Calculated properties

PBEsol predicts that a neutral Ir vacancy in IrPd3 (I4/mmm) (32-atom cell) has a D(E) averaged from about 0.4 eV below to about 0.4 eV above EF of 1.447 states/eV per atom.

r²SCAN predicts that the Y(Ca) defect in orthorhombic Ag1 Ca1 Ge2 (Pnma) (1 out of 8) has a D(E) averaged from about 0.4 eV below to about 0.4 eV above EF of 0.245 states/eV per atom.

WC predicts that the Mn(Ni) defect (9-fold site) in a sheet of Ni2 Ta1 Te3 (1 out of 12) has a D(E) averaged from about 0.4 eV below to about 0.4 eV above EF of 0.572 states/eV per atom, an electron spin polarization in an energy window around EF of -5.70 %, a net μ_spin per cell of 3.869 μ_B and a max. atomic spin moment ms of 3.090 μ_B.

PBEsol gives a neutral Sr vacancy (11-fold site) in Sr3Sn4Sb (I4/mcm) (32-atom cell) a D(E) averaged from about 0.4 eV below to about 0.4 eV above EF of 0.424 states/eV per atom.

HSE06 predicts that the B(C) defect (next to 6 Hf) in trigonal C2 Hf2 N1 Zr1 (P3m1) (12.5% B doping) has a D(E) averaged from about 0.4 eV below to about 0.4 eV above EF of 0.138 states/eV per atom.

LDA predicts that Ga substituting for Co (12-fold site) in Co2Al5 (P63/mmc) (1 in 8) has a D(E) averaged from about 0.4 eV below to about 0.4 eV above EF of 0.356 states/eV per atom.

PBEsol gives tetragonal Ba2 Bi1 Mg4 Sn3 (P-4m2) a D(E) averaged from about 0.4 eV below to about 0.4 eV above EF of 0.197 states/eV per atom.

r²SCAN gives the Cr(Mo) defect in beta-Mn-type Mo3Al2C (1 out of 12) a D(E) averaged from about 0.4 eV below to about 0.4 eV above EF of 0.573 states/eV per atom, an electron spin polarization in an energy window around EF of 6.83 %, a net μ_spin per cell of 2.423 μ_B and a max. atomic spin moment ms of 2.381 μ_B.

r²SCAN predicts that tetragonal Ca1 Ga2 Pt2 (P4/nmm) has a D(E) averaged from about 0.4 eV below to about 0.4 eV above EF of 0.406 states/eV per atom.

HSE06 predicts that a sheet of Hf2TaSSe5 (remark: doubtful) has a D(E) averaged from about 0.4 eV below to about 0.4 eV above EF of 0.304 states/eV per atom.

HSE12 gives ZrTe (P-6m2) a D(E) averaged from about 0.4 eV below to about 0.4 eV above EF of 0.120 states/eV per atom.

r²SCAN predicts that the V(O) (q = 0) defect (2-fold site) in rhombohedral K3 Mn2 O8 (R-3m) (26-atom supercell) has a D(E) averaged from about 0.4 eV below to about 0.4 eV above EF of 0.394 states/eV per atom, an electron spin polarization in an energy window around EF of 97.95 % and a net μ_spin per cell of 4 μ_B.

r2SCAN+rVV10 gives orthorhombic Au1 Y2 Zn7 (C222) a D(E) averaged from about 0.4 eV below to about 0.4 eV above EF of 0.484 states/eV per atom.

PBEsol gives the N(i) (q = 0) defect in tetragonal Al3 Ni1 Pt1 Rh1 (P4mm) (24-atom supercell) a D(E) averaged from about 0.4 eV below to about 0.4 eV above EF of 0.353 states/eV per atom.

HSE12 gives the V(Ti) (q = 0) defect in cubic Al16 Ni7 Ti6 (Fm-3m) (29-atom supercell) a D(E) averaged from about 0.4 eV below to about 0.4 eV above EF of 0.285 states/eV per atom.

LDA predicts that trigonal In9 Zr2 (P-3) has a D(E) averaged from about 0.4 eV below to about 0.4 eV above EF of 0.450 states/eV per atom.

r²SCAN gives orthorhombic Fe6 Ga6 Mn1 (Immm) a D(E) averaged from about 0.4 eV below to about 0.4 eV above EF of 0.397 states/eV per atom, an electron spin polarization in an energy window around EF of -11.04 % and a max. atomic spin moment ms of 3.846 μ_B.

r²SCAN gives rhombohedral Au1 Ni3 Sb8 (R-3) a D(E) averaged from about 0.4 eV below to about 0.4 eV above EF of 0.370 states/eV per atom.

MGGAC gives tetragonal Ca1 In9 Sc2 (P4/mmm) a D(E) averaged from about 0.4 eV below to about 0.4 eV above EF of 0.433 states/eV per atom.

HSE06 predicts that the H(i) (q = 0) defect in hexagonal C2 Sb1 Sn1 Zr4 (P-6m2) (32-atom supercell) has a D(E) averaged from about 0.4 eV below to about 0.4 eV above EF of 0.350 states/eV per atom.

AM05 predicts that the W(Al) (q = 0) defect (next to 6 Al and 6 Ti) in trigonal Al2 C2 Ti3 W1 (P3m1) (32-atom supercell) has a D(E) averaged from about 0.4 eV below to about 0.4 eV above EF of 0.497 states/eV per atom.

PBEsol predicts that the V(Ga) (q = 0) defect (7-fold site) in orthorhombic Ba1 Co1 Ga4 (Pmma) (24-atom supercell) has a D(E) averaged from about 0.4 eV below to about 0.4 eV above EF of 0.549 states/eV per atom.

PBEsol predicts that Si substituting for Al in WAl12 (Im-3) (1 in 24) has a D(E) averaged from about 0.4 eV below to about 0.4 eV above EF of 0.311 states/eV per atom.

r2SCAN+D3(BJ) gives the Pt(S) (q = 0) defect (site 3 of 6) in trigonal Nb2 Pt3 S6 Se4 (P3m1) (45-atom supercell) a D(E) averaged from about 0.4 eV below to about 0.4 eV above EF of 0.321 states/eV per atom.

PBEsol predicts that the Ca(Sr) defect (site 1 of 2) in orthorhombic Cu1 Sr2 (Pnma) (1 out of 16) has a D(E) averaged from about 0.4 eV below to about 0.4 eV above EF of 0.832 states/eV per atom.

r2SCAN+SOC predicts that the W(Mo) defect (site 2 of 4) in rhombohedral Mo7 Ta1 (R-3m) (1 out of 28) has a D(E) averaged from about 0.4 eV below to about 0.4 eV above EF of 0.484 states/eV per atom.

HISS predicts that Ca2Sc2AlZn7 (P21) (middle pair) (remark: doubtful: the average over energy may be far from the value at the Fermi level itself, and can even change the other way) has a D(E) averaged from about 0.4 eV below to about 0.4 eV above EF of 0.359 states/eV per atom.

r²SCAN predicts that monoclinic Au4 Co3 Cu1 In4 (P2/m) has a D(E) averaged from about 0.4 eV below to about 0.4 eV above EF of 0.443 states/eV per atom, an electron spin polarization in an energy window around EF of -24.82 %, a max. atomic spin moment ms of 1.706 μ_B and a mixing enthalpy with respect to Imma CuAuIn and Imma CoAuIn of -0.101 meV/atom.

r²SCAN gives tetragonal Ni4 Pd4 Pt1 (I4/mmm) a D(E) averaged from about 0.4 eV below to about 0.4 eV above EF of 1.067 states/eV per atom, an electron spin polarization in an energy window around EF of -72.06 % and a max. atomic spin moment ms of 1.006 μ_B.

PBEsol gives rhombohedral Cu1 Rh3 Y2 (R-3m) a D(E) averaged from about 0.4 eV below to about 0.4 eV above EF of 0.740 states/eV per atom.

rev-vdW-DF2 gives the P(S) defect (site 3 of 5) in monoclinic S5 Se1 Sn4 Te2 (Pm) (1 out of 10) a D(E) averaged from about 0.4 eV below to about 0.4 eV above EF of 0.232 states/eV per atom.

r²SCAN predicts that the Sr(i) (q = 0) defect in tetragonal Bi5 Sr8 Zn1 (I-4) (28-atom supercell) (remark: doubtful: a label or description may not fit the structure that was computed) has a D(E) averaged from about 0.4 eV below to about 0.4 eV above EF of 0.342 states/eV per atom.